Computed values

Formula, Symmetry, System, Functional, Result
PbRhF6, R-3m, -, SevenNet-0 (machine-learned potential), lowest ω_opt(Γ) (< 0 if imaginary) -56.94 cm-1
Ag2AlGaSe4, I-4, -, PET-OMAD-S (machine-learned potential), lowest ω_opt(Γ) (< 0 if imaginary) 20.92 cm-1
Cr5 Nb3, No. 229, -, PET-OMat-S (machine-learned potential), lowest ω_opt(Γ) (< 0 if imaginary) 144.4 cm-1
C6 Hf1 Mo2 Nb4 Zr1, No. 6, -, PET-OMat-S (machine-learned potential), lowest ω_opt(Γ) (< 0 if imaginary) 75.11 cm-1
Ba2In, P-62m, -, WC, lowest ω_opt(Γ) (< 0 if imaginary) 43.28 cm-1
Be2 Hf1, No. 191, +2.25% strain applied along the [112̄0] axis, PBEsol, lowest ω_opt(Γ) (< 0 if imaginary) 365.5 cm-1
Ag1 Al4 Co3, No. 229, -, EAM (force field), lowest ω_opt(Γ) (< 0 if imaginary) -100.2 cm-1
Be7 Hg1 S5 Se3, No. 156, -, SevenNet-0 (machine-learned potential), lowest ω_opt(Γ) (< 0 if imaginary) 26.89 cm-1
Hf1 O6 Si1 Zn2, No. 146, -, SevenNet-0 (machine-learned potential), lowest ω_opt(Γ) (< 0 if imaginary) -88.76 cm-1
Au4 La1 Pb3, No. 123, -, PET-OMAD-S (machine-learned potential), lowest ω_opt(Γ) (< 0 if imaginary) -34.67 cm-1
PoSe2, R-3m, -, LDA, lowest ω_opt(Γ) (< 0 if imaginary) 26.39 cm-1
N1 Zr4, No. 221, -, PET-OMat-S (machine-learned potential), lowest ω_opt(Γ) (< 0 if imaginary) 152.3 cm-1
Al1 Li1 S2, No. 160, -, PBEsol, lowest ω_opt(Γ) (< 0 if imaginary) 139.4 cm-1; mean electronic dielectric constant ε_∞ 5.321; photon energy at which the absorption coefficient reaches 10 μm⁻¹ 4.261 eV; reflectivity at 589 nm 19.74 %; 589 nm refractive index 2.599; absorption index k at 589 nm 0.000
YCd4, Pmma, -, r²SCAN, lowest ω_opt(Γ) (< 0 if imaginary) 38.15 cm-1
Al1 Pd7, No. 139, -, EAM (force field), lowest ω_opt(Γ) (< 0 if imaginary) 89.12 cm-1
Cu2 H3 O10 S2 Tl1, No. 12, -, SevenNet-0 (machine-learned potential), lowest ω_opt(Γ) (< 0 if imaginary) -431.6 cm-1